Calculated properties

r2SCAN predicts that a ZnP4O11(010) slab (space group P-1) (outermost layer O, subsurface O, 2 O, P, PO, P and O) has an E_surf of 0.73 J/m^2.

r²SCAN+rVV10 gives a SrLaAuTe2S(011) slab (space group Cmcm) (outermost layer Au (out of AuTe), subsurface Te (out of AuTe) and S) a calculated surface band gap of 0.64 eV.

r²SCAN with HSE06 band edges gives Sr-site La in Sr2GeO4 (space group P21/c) (4e (0.02, 0.0, 0.3)) a N_unpaired (q = +1) of 0.00, a N_unpaired (q = 0) of 1 and a N_unpaired (q = -1) of 0.00.

r2SCAN gives the (001) surface of Zr8ON2 (space group C2/m) (ending in half a plane of O over Zr4N) an E_vac − E_F of 3.78 eV.

r2SCAN gives a Ca–B defect pair (Ca_Al–B_Al) in wurtzite AlN a pairing energy ((B_Al-Ca_Al)^+1 from B_Al^+1 + Ca_Al^0, isolated defects minus complex) of 0.86 eV, a pairing energy ((B_Al-Ca_Al)^0 from B_Al^0 + Ca_Al^0, isolated defects minus complex) of 0.84 eV and a pairing energy ((B_Al-Ca_Al)^-1 from B_Al^0 + Ca_Al^-1, isolated defects minus complex) of 0.41 eV.

r2SCAN gives a CrAl2(001) slab (space group Pnma) (outermost layer half a layer of Cr, subsurface Al) an E_vac − E_F of 3.75 eV.

r²SCAN+rVV10 with HSE06 band edges gives S-site F in stibnite Sb2S3 (4c lattice site at (0.38, 0.25, 0.56) in reduced coordinates) (remark: further charges may be stable) a no-phonon line energy for hole trapping by the defect in charge state -1 of 1.27 eV, a relaxation energy for hole capture in charge state -1 of 0.74 eV, an average vibrational quantum for hole capture by a center of charge -1 of 14 meV, a Huang–Rhys factor S (lower bound, hole capture, q = -1) of 53.8, a classical activation barrier to radiationless hole capture at a centre of charge -1 of 0.10 eV and an E_em (radiative h⁺ capture, initial charge -1) of 0.53 eV.

DD-RSH-CAM gives a missing Cu atom in AgCuAl2Se4 (space group I-42m) an ε(0/−1) − E_v of 0.14 eV and an E_c − ε(0/−1) of 2.21 eV.